[r2SCAN+rVV10] rhombohedral MoS2, Gd dopant on a Mo site: unpaired electrons outside 4f shells (charge -1) = 0.0, unpaired electrons outside 4f shells (charge -2) = 1, unpaired electrons outside 4f shells (charge -3) = 0.0